At the B3LYP-D4/C-PCM with no outer waters level, [Ca(HSO4)(H2O)7]+ in water (square antiprismatic, singlet, ligand bound by 1 sulfuryl O, protonated at sulfuryl O; ligand, in any protonation state: sulfate) shows a bond length from Ca to the ligand's sulfuryl O of 2.455 Å, a shortest bond length from Ca to water of 2.447 Å and a longest bond length from Ca to water of 2.585 Å.